Simulation summary

At the r2SCAN level, an O atom (bonded to 1 In, 1 Ga and 1 Zn; 2.68 Å from the defect) at an O vacancy holding two H (charge +2; as one H on metal and a hydroxyl; the missing O was bonded to 1 Ga and 2 Zn; nearest metals Ga at 2.1 Å, Zn at 2.2 Å, Zn at 2.5 Å, Zn at 3.3 Å and Ga at 3.9 Å) in low-density amorphous structure of InGaZnO4 at 5.53 grams per cubic centimetre (remark: not checked against measurements; a learned potential made the glass; without the cell's charged background, about 0.2 eV higher per unit of positive charge; with the core hole its sign may differ) shows an O 1s binding energy shift without final-state effects, relative to the O average in the defect-free film of -0.52 eV and a ΔE_B(O 1s, initial state) with respect to the same site in the defect-free cell of -0.05 eV.